Calculated properties

HSE predicts that HgMg2STe3Zn (#8) (remark: doubtful: it includes the strain energy of another functional's geometry) has a ΔE_mix vs. I-42m Mg2HgZnS4 and I-42m Mg2HgZnTe4 of 19.59 meV atom⁻¹.